First-principles data

## As₄MnSi₂Zn [I4̄]
r2SCAN meta-GGA results
theoretical band gap: 1.21 eV

## BeCuP [F4̄3m]
HSEsol results
theoretical band gap: 1.37 eV